DFT results

[r2SCAN] Sc2ZrN3 [I4/mmm], (110) surface: E_surf = 1.50 J m⁻²
[r2SCAN+rVV10] Pb17BiTi6O36 [Cm]: smallest energy separation to the next band among states near the valence band maximum = 0.03 eV, depth of the highest opposite-spin valence state below the valence band maximum = 0.00 eV
[r2SCAN] Li2Ag9Te2 [P-4m2]: cell volume per atom = 20.8 Å³ per atom
[r2SCAN] Y7H2O7F5 [P-1]: magnetization M = 0.00 μ_B/atom
[HSE06] CaMg15Ge16AsN31 [P1]: calculated electronic band gap = 3.19 eV
[optB86b-vdW] GaS2 [Pmm2]: volumetric mass density = 2.95 g/cm^3
[r2SCAN+rVV10] LiZn2AlO4 [Pmn21]: shear modulus G = 50 GPa, Young modulus = 132 GPa
[r2SCAN] vanadium monosulfide (VS) [P6_3/mmc], (10-10) facet: E_surf = 1.22 J m⁻²